Calculated properties

BiSbSe₃ [C2/m, No. 12] by DFT (LDA) → volume per atom 26 Å^3/atom
AlBi₂Ga [P4̄m2, No. 115] by DFT-PBE → volume per atom 33 Å^3/atom
O₉Pb₃SnTi₂ [Cm, No. 8], uniaxially strained by +0.5% along [010] by DFT (LDA) (remark: doubtful: the cell may not be fully relaxed) → average lateral strain -0.138 %
niobium dioxide, two-dimensional structure, isotropic in-plane strain of -0.5% by MS2 → WF 7.1 eV
LuO₃Y [P3m1, No. 156], (0001) in-plane biaxial strain of -1.5% by DFT-PBEsol → conduction-band effective mass 0.46 m_0
CoFe₃Ni [Fmm2, No. 42], (100) in-plane biaxial strain of -3.6% by DFT-PBEsol → spin polarisation in the vicinity of the Fermi level -40.33 %, max. atomic spin moment ms 2.517 μB, E_strained − E_unstrained 8.547 meV atom⁻¹, average in-plane stress (tensile positive) -2.515 GPa
CoPtNi2Si4 [Pm], +1.2% biaxial strain in the (001) plane by DFT (LDA) → volume per atom 12 Å^3/atom
Cu3TaAs2I2 [Cmm2], at 6 GPa by DFT-PBEsol (remark: without LO-TO splitting) → highest-frequency Γ mode without LO–TO splitting 284 cm^-1
Hf₂N₅Ti₂Zr [Imm2, No. 44] by PW91 → N(E) within ~0.2 eV of EF 0.351 states/eV per atom
MgO₈Zn₇ [P3m1, No. 156] by DFT-HSE06 → theoretical minimum vertical band gap 2.545 eV
BiMnPdSb [P3m1, No. 156], (0001) in-plane biaxial strain of -1.5% by PET-OMat-S (machine-learned potential) → E_strained − E_unstrained 2.470 meV atom⁻¹, average in-plane stress (tensile positive) -1.158 GPa
MnBi [P63/mmc], -1.2% biaxial strain in the (0001) plane by rVV10 (remark: doubtful) → E_strained − E_unstrained 1.885 meV atom⁻¹
Ag₂Y [I4/mmm, No. 139] by DFT-PBEsol → volume per atom 20 Å^3/atom
SnGe2Se2Te [P3m1], +1.5% uniaxial strain along [11-20] by DFT-r2SCAN → theoretical minimum vertical band gap 0.505 eV
AlCu₂O₄Sc [C2/m, No. 12] by DFT-PBE → conduction-band effective mass 0.64 m_0
GeSi₁₁ [Pmm2, No. 25] by GFN1-xTB (tight binding) → longitudinal sound speed in the polycrystalline material 7.770 km/s, polycrystalline transverse sound velocity 4.376 km/s, Debye temperature (elastic) 515.9 K